Calculated properties

Task: estimate the mBEEF result for W2NiPt (I4/mmm).
Answer: DOS near E_F (about ±0.4 eV) 0.802 states/eV per atom

Task: estimate the PBEsol result for SnPbGe2 (Cm).
Answer: DOS near E_F (about ±0.4 eV) 0.157 states/eV per atom and energy difference ΔE with respect to the Pmc21 ordered configuration 2.889 meV per atom

Task: estimate the LDA result for Zr2Pt2Se5Te3 (P3m1).
Answer: DOS near E_F (about ±0.4 eV) 0.341 states/eV per atom

Q: What does LDA give for ZrAgSb (Pnma)?
A: The DOS near E_F (about ±0.4 eV) is 0.456 states/eV per atom.

Task: estimate the LDA result for V4SeTe7 (P3m1).
Answer: DOS near E_F (about ±0.4 eV) 0.680 states/eV per atom, spin polarization near E_F -12.22 % and highest spin moment of any atom 0.772 μ_B

Task: estimate the PBEsol result for Cu12Ga3Ge (Fmm2) (-0.5% biaxial strain in the (100) plane).
Answer: DOS near E_F (about ±0.4 eV) 0.298 states/eV per atom, energy relative to the unstrained structure 0.660 meV per atom and average of the two in-plane principal stresses (tension taken as positive) -1.441 GPa

Task: estimate the GAM result for Ni2In (Pnma) (+1% uniaxial strain along [001]).
Answer: DOS near E_F (about ±0.4 eV) 0.786 states/eV per atom

Q: What does v2-sregTM give for V2Zr3S3Se7 (P3m1)?
A: The DOS near E_F (about ±0.4 eV) is 0.434 states/eV per atom, the spin polarization near E_F is 68.01 % and the highest spin moment of any atom is 1.327 μ_B.

Q: What does r²SCAN+rVV10 give for TaIr (Pmma)?
A: The DOS near E_F (about ±0.4 eV) is 0.725 states/eV per atom.

Task: estimate the LDA result for GeSc2S2Te2 (Pmm2) (at 0.5 GPa) (remark: doubtful).
Answer: DOS near E_F (about ±0.4 eV) 0.128 states/eV per atom

Q: What does PBEsol give for MgMnCoPt (P-42m) (+1% biaxial strain in the (100) plane)?
A: The DOS near E_F (about ±0.4 eV) is 0.823 states/eV per atom, the spin polarization near E_F is 16.93 %, the highest spin moment of any atom is 3.134 μ_B, the energy relative to the unstrained structure is 1.330 meV per atom and the average of the two in-plane principal stresses (tension taken as positive) is 1.504 GPa.

Q: What does BEEF-vdW give for Fe6GaAl5 (Cmmm) (no spin)?
A: The DOS near E_F (about ±0.4 eV) is 1.480 states/eV per atom and the energy relative to the ferromagnetically initialized state is 41.54 meV per Fe atom.

Task: estimate the r2SCAN result for Ga2Te3 (Fddd) (on the lattice of Sc2Te3).
Answer: DOS near E_F (about ±0.4 eV) 0.343 states/eV per atom

Task: estimate the PBEsol result for Ta8NbV5 (Pm) (-3% uniaxial strain along [100]).
Answer: DOS near E_F (about ±0.4 eV) 1.425 states/eV per atom, energy relative to the unstrained structure 5.894 meV per atom and longitudinal stress in uniaxial tension (+) or compression (−) -3.582 GPa

Task: estimate the HSE06 result for Ir2NiCuAl2 (P4mm).
Answer: DOS near E_F (about ±0.4 eV) 0.271 states/eV per atom

Q: What does rev-vdW-DF2 give for SnMo3Se3Te5 (P3m1)?
A: The DOS near E_F (about ±0.4 eV) is 0.250 states/eV per atom.

Q: What does LDA give for AuSnSb (F-43m) (remark: doubtful)?
A: The DOS near E_F (about ±0.4 eV) is 0.316 states/eV per atom.

Task: estimate the BEEF-vdW result for Au9In4 (P-43m) (-1.5% biaxial strain in the (001) plane).
Answer: DOS near E_F (about ±0.4 eV) 0.266 states/eV per atom, energy relative to the unstrained structure 3.113 meV per atom and average of the two in-plane principal stresses (tension taken as positive) -1.434 GPa

Q: What does r2SCAN give for Rb2PdPtO4 (C2) (Amm2 order)?
A: The DOS near E_F (about ±0.4 eV) is 0.683 states/eV per atom.

Q: What does r2SCAN give for Zr2Nb2Ta4SiGe3 (I4mm) (+0.8% uniaxial strain along [001])?
A: The DOS near E_F (about ±0.4 eV) is 0.398 states/eV per atom, the energy relative to the unstrained structure is 1.076 meV per atom and the longitudinal stress in uniaxial tension (+) or compression (−) is 2.551 GPa.

Q: What does LDA give for InGa2Te4 (Pm)?
A: The DOS near E_F (about ±0.4 eV) is 0.201 states/eV per atom.

Task: estimate the r²SCAN+rVV10 result for Hf3Zr6Ti3Fe2Se4 (P31m) (at 3 GPa).
Answer: DOS near E_F (about ±0.4 eV) 0.700 states/eV per atom

Task: estimate the vdW-DF2 result for V2Zr2Se7Te (Pm).
Answer: DOS near E_F (about ±0.4 eV) 0.542 states/eV per atom, spin polarization near E_F 65.20 % and highest spin moment of any atom 1.282 μ_B

Task: estimate the r²SCAN+D3(BJ) result for ReSSe (Pm).
Answer: DOS near E_F (about ±0.4 eV) 0.279 states/eV per atom

Q: What does rVV10 give for VSnTeS2Se (Cm)?
A: The DOS near E_F (about ±0.4 eV) is 0.612 states/eV per atom, the spin polarization near E_F is 30.06 % and the highest spin moment of any atom is 0.994 μ_B.

Q: What does PBEsol give for PtNiSi2 (Pm) (-1.6% biaxial strain in the (001) plane)?
A: The DOS near E_F (about ±0.4 eV) is 0.298 states/eV per atom, the energy relative to the unstrained structure is 6.427 meV per atom and the average of the two in-plane principal stresses (tension taken as positive) is -4.827 GPa.

Q: What does LDA give for Hf3SnSe8 (R-3m)?
A: The DOS near E_F (about ±0.4 eV) is 0.228 states/eV per atom.

Task: estimate the TM result for TaVSi6C8 (Pm) (+3% uniaxial strain along [100]).
Answer: DOS near E_F (about ±0.4 eV) 0.223 states/eV per atom, spin polarization near E_F 1.11 % and highest spin moment of any atom 0.549 μ_B

Task: estimate the rev-vdW-DF2 result for MoWCoNi2Si4 (C2).
Answer: DOS near E_F (about ±0.4 eV) 0.509 states/eV per atom

Q: What does PBEsol give for Fe2CoPd8 (C2/m) (on the lattice of Fe2CoNi8)?
A: The DOS near E_F (about ±0.4 eV) is 0.850 states/eV per atom, the spin polarization near E_F is -6.03 % and the highest spin moment of any atom is 2.623 μ_B.

Task: estimate the PBEsol result for Sn4Si3 (R3m) (-1% biaxial strain in the (0001) plane).
Answer: DOS near E_F (about ±0.4 eV) 0.150 states/eV per atom, energy relative to the unstrained structure 1.875 meV per atom and average of the two in-plane principal stresses (tension taken as positive) -1.158 GPa

Task: estimate the r²SCAN-L result for HfPtS4 (I41md).
Answer: DOS near E_F (about ±0.4 eV) 0.393 states/eV per atom